MgZn3Se4 (P-43m), H substitutional on Se, chemically ordered alloy / DD-RSH-CAM / distance from the H atom to its nearest neighbour, Zn (charge +1): 1.77 Å / displacement of the H atom from the lattice site (charge +1): 0.80 Å / distance from the H atom to its nearest neighbour, Zn (charge -1): 1.65 Å / displacement of the H atom from the lattice site (charge -1): 1.31 Å